Calculated properties

When a Zn monomer on Au(111) is calculated with transition-state theory on RPBE with r2SCAN+rVV10's prefactor (remark: the same calculation in r2SCAN+rVV10 missed its lab check on barriers), the rate per path of hopping in the easiest direction (25 °C) is 9.4e+10 s⁻¹.

We ran transition-state theory on HSE06//r2SCAN+rVV10 with r2SCAN+rVV10's prefactor on a single Pt adatom on monolayer h-BN under 1.5% of biaxial tension (remark: the same calculation in r2SCAN+rVV10 missed its lab check on barriers) and found that its rate per path of hopping in the easiest direction (25 °C) is 1.7 s⁻¹, its rate per path of hopping in the easiest direction (100 °C) is 440 s⁻¹, its rate per path of hopping in the easiest direction (250 °C) is 250000 s⁻¹ and its rate per path of hopping in the easiest direction (400 °C) is 8.3e+06 s⁻¹.

We ran transition-state theory on RPBE with rev-vdW-DF2's prefactor on a single N atom adsorbed on clean RuAl(110) (remark: the same calculation in r2SCAN+rVV10 missed its lab check on barriers) and found that its rate per path of hopping in the easiest direction (25 °C) is 8.7e-07 s⁻¹, its rate per path of hopping in the easiest direction (100 °C) is 0.0057 s⁻¹, its rate per path of hopping in the easiest direction (250 °C) is 130 s⁻¹ and its rate per path of hopping in the easiest direction (400 °C) is 33000 s⁻¹.

When a single copper adatom on Al(111) whose surface layer is a quarter Sn is calculated with transition-state theory on PBEsol with r2SCAN+rVV10's prefactor (remark: not checked against measurements; the adatom is metastable, as it's lower once it enters or rearranges the surface; the added element's arrangement is assumed), the rate per path of hopping in the easiest direction (25 °C) is 190 s⁻¹, the rate per path of hopping in the easiest direction (100 °C) is 22000 s⁻¹, the rate per path of hopping in the easiest direction (250 °C) is 5.1e+06 s⁻¹ and the rate per path of hopping in the easiest direction (400 °C) is 1e+08 s⁻¹.

We ran transition-state theory on r2SCAN+rVV10 with rev-vdW-DF2's prefactor on an individual gallium atom on otherwise adsorbate-free W2N(001) with a tetragonal β-Mo2N-type lattice (remark: this method missed its lab check on barriers; the slab's magnetism may be an artefact; the surface is metastable, as it has a lower form) and found that its rate per path of hopping in the easiest direction (25 °C) is 4.9e-05 s⁻¹, its rate per path of hopping in the easiest direction (100 °C) is 0.13 s⁻¹, its rate per path of hopping in the easiest direction (250 °C) is 1100 s⁻¹ and its rate per path of hopping in the easiest direction (400 °C) is 160000 s⁻¹.

When a B monomer on Pd(100) is calculated with transition-state theory on PBEsol (remark: the same calculation in r2SCAN+rVV10 missed its lab check on barriers; the saddle lies beneath the surface), the rate per path of hopping in the easiest direction (25 °C) is 0.00045 s⁻¹, the rate per path of hopping in the easiest direction (100 °C) is 0.93 s⁻¹, the rate per path of hopping in the easiest direction (250 °C) is 5600 s⁻¹ and the rate per path of hopping in the easiest direction (400 °C) is 710000 s⁻¹.

When a N monomer on W(100) is calculated with transition-state theory on PBEsol with r2SCAN+rVV10's prefactor (remark: the same calculation in r2SCAN+rVV10 missed its lab check on barriers; probably depends on the cell's size), the rate per path of hopping in the easiest direction (25 °C) is 0.0081 s⁻¹, the rate per path of hopping in the easiest direction (100 °C) is 7.9 s⁻¹, the rate per path of hopping in the easiest direction (250 °C) is 20000 s⁻¹ and the rate per path of hopping in the easiest direction (400 °C) is 1.5e+06 s⁻¹.

When a single Na adatom on 1L-MoTe2 is calculated with transition-state theory on r2SCAN+rVV10 (remark: this method missed its lab check on barriers; only a scale, as the barrier is under 3 kT), the rate per path of hopping in the easiest direction (25 °C) is 2.5e+11 s⁻¹, the rate per path of hopping in the easiest direction (100 °C) is 3.7e+11 s⁻¹, the rate per path of hopping in the easiest direction (250 °C) is 5.9e+11 s⁻¹ and the rate per path of hopping in the easiest direction (400 °C) is 7.6e+11 s⁻¹.

When an adsorbed Fe monomer on Ru(0001) with a complete H adlayer occupying the threefold fcc sites is calculated with transition-state theory on RPBE with r2SCAN+rVV10's prefactor (remark: the same calculation in r2SCAN+rVV10 missed its lab check on barriers), the rate per path of hopping in the easiest direction (25 °C) is 510000 s⁻¹, the rate per path of hopping in the easiest direction (100 °C) is 1.2e+07 s⁻¹, the rate per path of hopping in the easiest direction (250 °C) is 4.6e+08 s⁻¹ and the rate per path of hopping in the easiest direction (400 °C) is 3.4e+09 s⁻¹.

We ran transition-state theory on RPBE with r2SCAN+rVV10's prefactor on a single Mn atom adsorbed on clean TaC(100) (remark: the same calculation in r2SCAN+rVV10 missed its lab check on barriers) and found that its rate per path of hopping in the easiest direction (25 °C) is 8.5e+08 s⁻¹, its rate per path of hopping in the easiest direction (100 °C) is 3.3e+09 s⁻¹, its rate per path of hopping in the easiest direction (250 °C) is 1.6e+10 s⁻¹ and its rate per path of hopping in the easiest direction (400 °C) is 3.8e+10 s⁻¹.

When a single S adatom on Ta(110) is calculated with transition-state theory on RPBE with r2SCAN+rVV10's prefactor (remark: the same calculation in r2SCAN+rVV10 missed its lab check on barriers), the rate per path of hopping in the easiest direction (25 °C) is 76 s⁻¹, the rate per path of hopping in the easiest direction (100 °C) is 10000 s⁻¹, the rate per path of hopping in the easiest direction (250 °C) is 2.9e+06 s⁻¹ and the rate per path of hopping in the easiest direction (400 °C) is 6.5e+07 s⁻¹.

When a single cobalt adatom on Mo(110) whose surface layer is a quarter Pd is calculated with transition-state theory on PBEsol with r2SCAN+rVV10's prefactor (remark: not checked against measurements; functionals disagree on its spin; the added element's arrangement is assumed), the rate per path of hopping in the easiest direction (25 °C) is 0.0022 s⁻¹, the rate per path of hopping in the easiest direction (100 °C) is 2.4 s⁻¹, the rate per path of hopping in the easiest direction (250 °C) is 7100 s⁻¹ and the rate per path of hopping in the easiest direction (400 °C) is 600000 s⁻¹.

When Au/Rh(111) (single adatom, 3% biaxial compression) is calculated with transition-state theory on PBEsol (remark: not checked against measurements; only a scale, as the barrier is under 3 kT), the rate per path of hopping in the easiest direction (250 °C) is 7.5e+10 s⁻¹ and the rate per path of hopping in the easiest direction (400 °C) is 1.4e+11 s⁻¹.

We ran transition-state theory on rev-vdW-DF2 with r2SCAN+rVV10's prefactor on a single C atom adsorbed on clean orthorhombic NiSi(010) (Pnma axes, b shortest) (remark: the same calculation in r2SCAN+rVV10 missed its lab check on barriers; probably depends on the cell's size; the thin slab distorts; the surface is metastable, as it has a lower form) and found that its rate per path of hopping in the easiest direction (25 °C) is 1.2e-05 s⁻¹, its rate per path of hopping in the easiest direction (100 °C) is 0.055 s⁻¹, its rate per path of hopping in the easiest direction (250 °C) is 800 s⁻¹ and its rate per path of hopping in the easiest direction (400 °C) is 170000 s⁻¹.

We ran transition-state theory on r2SCAN+rVV10 with PBEsol's prefactor on a Ti monomer on Zr(0001) (remark: this method missed its lab check on barriers; the slab's magnetism may be an artefact; only a scale, as the barrier is under 3 kT) and found that its rate per path of hopping in the easiest direction (25 °C) is 2.6e+11 s⁻¹, its rate per path of hopping in the easiest direction (100 °C) is 3.7e+11 s⁻¹, its rate per path of hopping in the easiest direction (250 °C) is 5.6e+11 s⁻¹ and its rate per path of hopping in the easiest direction (400 °C) is 7e+11 s⁻¹.

We ran transition-state theory on PBEsol with r2SCAN+rVV10's prefactor on Pb/Cl/Si(100)-(2×1) (single Pb adatom, one Cl per dimer atom) (remark: the same calculation in r2SCAN+rVV10 missed its lab check on barriers; the adatom is metastable, as it's lower once it enters or rearranges the surface) and found that its rate per path of hopping in the easiest direction (25 °C) is 9.7e-06 s⁻¹, its rate per path of hopping in the easiest direction (100 °C) is 0.025 s⁻¹, its rate per path of hopping in the easiest direction (250 °C) is 200 s⁻¹ and its rate per path of hopping in the easiest direction (400 °C) is 29000 s⁻¹.

We ran transition-state theory on r2SCAN+rVV10 on a single F atom adsorbed on clean InAs(110) (remark: this method missed its lab check on barriers; the prefactor is assumed, and may be tenfold off) and found that its rate per path of hopping in the easiest direction (25 °C) is 2.9e+07 s⁻¹, its rate per path of hopping in the easiest direction (100 °C) is 4.3e+08 s⁻¹, its rate per path of hopping in the easiest direction (250 °C) is 1e+10 s⁻¹ and its rate per path of hopping in the easiest direction (400 °C) is 6.1e+10 s⁻¹.

When a single Ga adatom on Pt(111) is calculated with transition-state theory on RPBE with r2SCAN+rVV10's prefactor (remark: the same calculation in r2SCAN+rVV10 missed its lab check on barriers), the rate per path of hopping in the easiest direction (25 °C) is 1.4e+10 s⁻¹ and the rate per path of hopping in the easiest direction (100 °C) is 4.1e+10 s⁻¹.

When an isolated Au atom on a WS2 monolayer under 3% in-plane biaxial tensile strain is calculated with transition-state theory on HSE06//r2SCAN+rVV10 (remark: the same calculation in r2SCAN+rVV10 missed its lab check on barriers; the prefactor is assumed, and may be tenfold off; only a scale, as the barrier is under 3 kT), the rate per path of hopping in the easiest direction (100 °C) is 4.6e+11 s⁻¹, the rate per path of hopping in the easiest direction (250 °C) is 1.4e+12 s⁻¹ and the rate per path of hopping in the easiest direction (400 °C) is 2.9e+12 s⁻¹.

When a single Ga adatom on bare θ-TaN(0001), ending in Ta is calculated with transition-state theory on RPBE with rev-vdW-DF2's prefactor (remark: the same calculation in r2SCAN+rVV10 missed its lab check on barriers), the rate per path of hopping in the easiest direction (25 °C) is 1.9e+09 s⁻¹, the rate per path of hopping in the easiest direction (100 °C) is 8.1e+09 s⁻¹, the rate per path of hopping in the easiest direction (250 °C) is 4.4e+10 s⁻¹ and the rate per path of hopping in the easiest direction (400 °C) is 1.1e+11 s⁻¹.

We ran transition-state theory on r2SCAN+rVV10 with PBEsol's prefactor on an isolated Co adatom on Ti(0001) under 1.5% biaxial tensile strain (remark: not checked against measurements; the adatom is metastable, as it's lower once it enters or rearranges the surface; functionals disagree on its spin) and found that its rate per path of hopping in the easiest direction (25 °C) is 2.6e+10 s⁻¹ and its rate per path of hopping in the easiest direction (100 °C) is 6.8e+10 s⁻¹.

When an isolated Pb atom adsorbed on the basal plane of single-layer 1T-ZrS2 is calculated with transition-state theory on PBEsol with r2SCAN+rVV10's prefactor (remark: the same calculation in r2SCAN+rVV10 missed its lab check on barriers), the rate per path of hopping in the easiest direction (25 °C) is 150000 s⁻¹, the rate per path of hopping in the easiest direction (100 °C) is 3.9e+06 s⁻¹, the rate per path of hopping in the easiest direction (250 °C) is 1.6e+08 s⁻¹ and the rate per path of hopping in the easiest direction (400 °C) is 1.3e+09 s⁻¹.

We ran transition-state theory on PBEsol with r2SCAN+rVV10's prefactor on a P monomer on Cu(110) (remark: the same calculation in r2SCAN+rVV10 missed its lab check on barriers) and found that its rate per path of hopping in the easiest direction (25 °C) is 420000 s⁻¹, its rate per path of hopping in the easiest direction (100 °C) is 1.1e+07 s⁻¹, its rate per path of hopping in the easiest direction (250 °C) is 4.4e+08 s⁻¹ and its rate per path of hopping in the easiest direction (400 °C) is 3.4e+09 s⁻¹.

We ran transition-state theory on rev-vdW-DF2 on one lead atom adsorbed on the bare (001) face of β-phase Mo2N (remark: the same calculation in r2SCAN+rVV10 missed its lab check on barriers) and found that its rate per path of hopping in the easiest direction (25 °C) is 0.052 s⁻¹, its rate per path of hopping in the easiest direction (100 °C) is 29 s⁻¹, its rate per path of hopping in the easiest direction (250 °C) is 38000 s⁻¹ and its rate per path of hopping in the easiest direction (400 °C) is 2e+06 s⁻¹.

We ran transition-state theory on r2SCAN+rVV10 on a Fe monomer on Ir(111) (remark: this method missed its lab check on barriers) and found that its rate per path of hopping in the easiest direction (25 °C) is 1.7e+08 s⁻¹, its rate per path of hopping in the easiest direction (100 °C) is 1.2e+09 s⁻¹, its rate per path of hopping in the easiest direction (250 °C) is 1.1e+10 s⁻¹ and its rate per path of hopping in the easiest direction (400 °C) is 4e+10 s⁻¹.

When Zr adatom on clean anatase-TiO2(101), single-adatom limit is calculated with transition-state theory on HSE06//r2SCAN+rVV10 with r2SCAN+rVV10's prefactor (remark: the same calculation in r2SCAN+rVV10 missed its lab check on barriers; the adatom is metastable, as it's lower once it enters or rearranges the surface; the program warned about an electronic state), the rate per path of hopping in the easiest direction (25 °C) is 1.5e-14 s⁻¹, the rate per path of hopping in the easiest direction (100 °C) is 3.2e-09 s⁻¹, the rate per path of hopping in the easiest direction (250 °C) is 0.0038 s⁻¹ and the rate per path of hopping in the easiest direction (400 °C) is 8.7 s⁻¹.

When a single Zn adatom on Os(0001) is calculated with transition-state theory on PBEsol with r2SCAN+rVV10's prefactor (remark: the same calculation in r2SCAN+rVV10 missed its lab check on barriers; only a scale, as the barrier is under 3 kT), the rate per path of hopping in the easiest direction (250 °C) is 1.1e+11 s⁻¹ and the rate per path of hopping in the easiest direction (400 °C) is 2.2e+11 s⁻¹.

We ran transition-state theory on PBEsol with r2SCAN+rVV10's prefactor on a single H adatom on monolayer 1T-HfSe2 (remark: the same calculation in r2SCAN+rVV10 missed its lab check on barriers) and found that its rate per path of hopping in the easiest direction (25 °C) is 2.1e+11 s⁻¹, its rate per path of hopping in the easiest direction (100 °C) is 4.4e+11 s⁻¹ and its rate per path of hopping in the easiest direction (250 °C) is 1.1e+12 s⁻¹.

When an isolated Ag atom adsorbed on the basal plane of single-layer 1T-PtS2 is calculated with transition-state theory on rev-vdW-DF2 with r2SCAN+rVV10's prefactor (remark: the same calculation in r2SCAN+rVV10 missed its lab check on barriers), the rate per path of hopping in the easiest direction (25 °C) is 1.9e+09 s⁻¹, the rate per path of hopping in the easiest direction (100 °C) is 7.4e+09 s⁻¹ and the rate per path of hopping in the easiest direction (250 °C) is 3.4e+10 s⁻¹.

We ran transition-state theory on RPBE with r2SCAN+rVV10's prefactor on a single Ga atom adsorbed on TiN(111) with a complete O overlayer at the bulk-continuation N sites (remark: the same calculation in r2SCAN+rVV10 missed its lab check on barriers; an idealized termination; only a scale, as the barrier is under 3 kT) and found that its rate per path of hopping in the easiest direction (25 °C) is 6e+11 s⁻¹, its rate per path of hopping in the easiest direction (100 °C) is 7.3e+11 s⁻¹, its rate per path of hopping in the easiest direction (250 °C) is 9.1e+11 s⁻¹ and its rate per path of hopping in the easiest direction (400 °C) is 1e+12 s⁻¹.

We ran transition-state theory on r2SCAN+rVV10 on a single Fe adatom on diamond(111), with one H on each top C atom (remark: this method missed its lab check on barriers; the search for paths was incomplete; the prefactor is assumed, and may be tenfold off; only a scale, as the barrier is under 3 kT) and found that its rate per path of hopping in the easiest direction (25 °C) is 4.9e+12 s⁻¹, its rate per path of hopping in the easiest direction (100 °C) is 6.5e+12 s⁻¹, its rate per path of hopping in the easiest direction (250 °C) is 9.5e+12 s⁻¹ and its rate per path of hopping in the easiest direction (400 °C) is 1.3e+13 s⁻¹.

We ran transition-state theory on r2SCAN+rVV10 on a Ta monomer on Nb(110) (remark: this method missed its lab check on barriers) and found that its rate per path of hopping in the easiest direction (25 °C) is 140000 s⁻¹, its rate per path of hopping in the easiest direction (100 °C) is 3.6e+06 s⁻¹, its rate per path of hopping in the easiest direction (250 °C) is 1.4e+08 s⁻¹ and its rate per path of hopping in the easiest direction (400 °C) is 1.1e+09 s⁻¹.